DFT results

[the learned potential PET-OMATPES] Pb2HgCrO6 (space group Cmc21): energy above the crystal of the lowest-lying other structure found after optimizing both solely with an ML potential = -47 meV/atom